Computed values

When the Sr-Ca-Cu compound SrCaCu in C2/m is calculated with DFT (r2SCAN), the elastic constant (C46) is -0.4 GPa.
When thallium cerium protactinium sulfide (Tl2Ce2PaS6) in C2/m is calculated with r2SCAN+rVV10, the nearest neighbours (Pa–S) is 2.73 Å, the nearest neighbours (Ce–S) is 2.85 Å and the nearest neighbours (Tl–S) is 3.21 Å.
When calcium palladium gallium silicide (Ca2Pd4Ga3Si) in P-4m2 is calculated with DFT (r2SCAN), the calculated band gap is 0.00 eV.
We ran DFT (r2SCAN) on Ca3InO in P63/mmc and found that its volume is 23.9 Å³/atom.